DFT results

crystal	system	method	remark	result
one S atom filling a single Ti vacancy 0.2 Å beneath the Si/Ti-terminated (0001) facet of Ti5Si3	S relaxes off the site	BEEF-vdW on rescaled rev-vdW-DF2 geometries	the same calculation in rev-vdW-DF2 missed its lab check on pure metals	substitutional formation energy E_f (μ_S from gaseous H2S minus H2, μ_Ti from bulk solid Ti) -0.83 eV; ΔE_seg (this site minus the equivalent site at 5.1 Å depth) -1.42 eV
substitutional Nb at a lattice site 2.2 Å below the stepped Rh(211) surface	-	r2SCAN+rVV10 on rescaled rev-vdW-DF2 geometries	the same calculation in rev-vdW-DF2 missed its lab check on pure metals; the slab may have a lower magnetic state	E_sub (Nb replacing Rh, solid Nb and Rh as references) -2.27 eV; ΔE_seg (this site minus the equivalent site at 4.5 Å depth) -0.51 eV
Si-terminated NiSi2(111) with one Si atom in the surface plane replaced by Sc	-	RPBE on rescaled rev-vdW-DF2 geometries	the same calculation in rev-vdW-DF2 missed its lab check on pure metals	E_sub (Sc replacing Si, solid Sc and Si as references) -0.75 eV; ΔE_seg (this site minus the equivalent site at 4.6 Å depth) -0.25 eV
(112) slab of tetragonal WSi2 with one Pd atom substituted at the W site 3.1 Å below its Si-terminated surface	-	BEEF-vdW on rescaled rev-vdW-DF2 geometries	the same calculation in rev-vdW-DF2 missed its lab check on pure metals	E_sub (Pd replacing W, solid Pd and W as references) 0.86 eV; ΔE_seg (this site minus the equivalent site at 5.1 Å depth) -0.51 eV